Simulation summary

With r2SCAN, we obtain for a RhFe2Cr(101) slab [I4/mmm, no. 139] (a half layer of Cr termination above Fe) an E_vac − E_F of 3.90 eV. With r2SCAN, we obtain for a fluorite-type In2Au(111) slab (In termination above Au) an E_vac − E_F of 4.12 eV. With r2SCAN, we obtain for an Al9Ni3Y(10-11) slab [R32, no. 155] (Al termination above Ni) an E_vac − E_F of 4.63 eV. With r2SCAN, we obtain for a Zr6CO(10-10) slab [P-31c, no. 163] (Zr4C termination above Zr4C) an E_vac − E_F of 3.00 eV. Calculations on the (101) surface of kesterite Cu2ZnSnSe4 [I-4] (ending in half a plane of Cu over Se and Cu) with r2SCAN yield an E_vac − E_F of 5.24 eV. Calculations on an ordered Hf0.5Zr1.5Ga(111) slab [Fmm2, no. 42] (Zr termination above Ga, Zr and Hf) with r2SCAN yield an E_vac − E_F of 3.57 eV. With r2SCAN, we obtain for a Ni7CoSi8(001) slab [P-1, no. 2] (Ni4Si4 termination above CoNi3Si4) an E_vac − E_F of 4.79 eV. Calculations on the (001) surface of TaCo2B [P21/c] (ending in Ta over B) with r2SCAN yield an E_vac − E_F of 3.76 eV. With r2SCAN+rVV10, we obtain for an ordered TaSe1.5S0.5(0001) slab [P-6m2, no. 187] (Se termination above Ta, Se and S) an E_vac − E_F of 5.52 eV. Calculations on the (0001) surface of V4AlC2P [P-6m2] (ending in V over C) with r2SCAN yield an E_vac − E_F of 4.52 eV. With r2SCAN, we obtain for a Sn3AgZr5(0001) slab [P63/mcm, no. 193] (a half layer of Zr2Ag termination above Zr3Sn3) an E_vac − E_F of 3.43 eV. With r2SCAN, we obtain for a Nb2Sr3O7(101) slab [I4/mmm, no. 139] (a half layer of Sr termination above O, Sr and O) an E_vac − E_F of 2.12 eV. Calculations on a rhombohedral Ni3S2(01-12) slab (Ni termination above Ni and 2 S) with r2SCAN yield an E_vac − E_F of 5.12 eV. With r2SCAN, we obtain for an Ag2SrGeSi(101) slab [I4mm, no. 107] (Sr termination above Ag and Si) an E_vac − E_F of 1.89 eV. With r2SCAN, we obtain for the (101) surface of Mg7In [I4/mmm] (ending in In over Mg) an E_vac − E_F of 3.95 eV. Calculations on the (100) surface of Sc4Cu3Ag [P4/mmm] (ending in Ag (out of Cu3Ag) over 4 Sc) with r2SCAN yield an E_vac − E_F of 3.71 eV. With r2SCAN, we obtain for the (110) surface of LaRuBN [P4/nmm] (ending in half a plane of LaBN over Ru) an E_vac − E_F of 2.88 eV. With r2SCAN, we obtain for a C40 CrSi2(0001) slab (CrSi2 termination above CrSi2) an E_vac − E_F of 4.13 eV. Experiment gives CrSi2 (P6222) a work function of 3.9 eV (approximate mid-value of reported values). With r2SCAN, we obtain for a Ti5O2(331) slab [C2/c, no. 15] (Ti5O2 termination above Ti5O2) an E_vac − E_F of 3.23 eV. Calculations on an ordered Mg0.25Zn0.75(10-11) slab [R-3m, no. 166] (Zn termination above 2 Zn, Zn and 2 Zn) with r2SCAN yield an E_vac − E_F of 4.45 eV. Calculations on the (101) surface of Be2SnSiP4 [I-4] (ending in Be over P and Sn) with r2SCAN yield an E_vac − E_F of 5.21 eV. With r2SCAN, we obtain for a PdCoTi2(100) slab [P4/mmm, no. 123] (CoPd termination above 2 Ti) an E_vac − E_F of 4.49 eV. Calculations on an Al20V2La(100) slab [Fd-3m, no. 227] (2 Al termination above LaAl4) with r2SCAN yield an E_vac − E_F of 4.02 eV. Calculations on the (0001) surface of Ca5As3 [P63/mcm] (ending in Ca3As3 over 2 Ca) with r2SCAN+rVV10 yield an E_vac − E_F of 3.17 eV. Calculations on a Tb16B4Br23(110) slab [C2/m, no. 12] (4 Br (out of 9 Br) termination above 5 Tb) with r2SCAN+rVV10 yield an E_vac − E_F of 3.61 eV. Calculations on the (110) surface of WBe12 [I4/mmm] (ending in 2 Be over 2 Be and 2 Be) with r2SCAN yield an E_vac − E_F of 5.26 eV. With r2SCAN, we obtain for a Cr8P5(011) slab [Amm2, no. 38] (P termination above Cr) an E_vac − E_F of 4.56 eV. With r2SCAN, we obtain for an A15 Cr3Ge(100) slab (Cr termination above Cr2Ge) an E_vac − E_F of 3.47 eV. With r2SCAN, we obtain for an orthorhombic NbEuO3(011) slab (a half layer of Nb termination above O) an E_vac − E_F of 3.00 eV. Calculations on a Mn3Ge5(103) slab [P-4n2, no. 118] (a half layer of Ge termination above Ge, Ge and Mn3Ge) with r2SCAN yield an E_vac − E_F of 4.52 eV. With r2SCAN, we obtain for a Sn4Rh(10-11) slab [P3121, no. 152] (a half layer of Sn termination above 2 Sn) an E_vac − E_F of 4.21 eV. Calculations on the (10-12) surface of La2Ni2SbAs [P-6m2] (ending in NiAs over La) with r2SCAN yield an E_vac − E_F of 3.35 eV.